Crystal & Space group & System & Functional & Remark & Result \\
\hline
bare Mo(110) & - & S atom (bonded to 4 Mo of the surface) of reacted SO2 (split into 2 × O (on Mo) and S (on Mo)), coverage 0.89 per nm² & r2SCAN on r2SCAN+rVV10 geometries & other products may be lower & Bader charge on S in the ground state -0.85 e; atoms-in-molecules (AIM) charge on S with the core vacancy present and its charge counted -0.64 e; Bader electrons gained by the adsorbate upon core-hole creation (overestimates the charge transfer) 0.82 \\
rutile SnO2 & P42/mnm & F on O's site next to Ga on Sn's site, charge +1, spin 1/2, about Cs symmetry, nucleus: O with 1 Ga at 1.97 Å and 2 Sn at 2.09 to 2.10 Å, 2.77 Å from the atom with the most spin, mean of 2 alike & HSE & - & isotropic hyperfine parameter a for ¹⁷O -4.30 MHz; A$_{dip}$(¹⁷O) (A∥ = A$_{iso}$ + 2A_dip) -5.43 MHz; eQV_zz/h at the ¹⁷O nucleus 6.59 MHz; EFG asymmetry parameter η 0.20; net unpaired spin inside the atomic Voronoi polyhedron 0.028 electrons; N$_s$↑ − N$_s$↓ in the atom's PAW sphere 0.001 electrons \\
TiSi2 & Cmcm & Pd migration by the vacancy mechanism, on Si's site, paired with a vacancy of Si, axes a < c < b, rich limits set by the pure elements or spontaneous vacancies, ignoring other compounds & r²SCAN & this method missed its lab check; diffusion in real samples may be far faster & Q with thermal equilibrium vacancies (Ti-rich limit) 1.41 eV; Q with thermal equilibrium vacancies (Si-rich limit) 2.11 eV \\
GaAs & - & Pt$_{i}$, charge +1, spin 1/2, about C1 symmetry, nucleus: As with 1 Pt at 2.36 Å and 3 Ga at 2.44 to 2.75 Å, with the most spin & PBEsol on HSE06 geometries & - & ⁷⁵As nuclear quadrupole coupling constant 48.7 MHz; net unpaired spin inside the atomic Voronoi polyhedron 0.295 electrons \\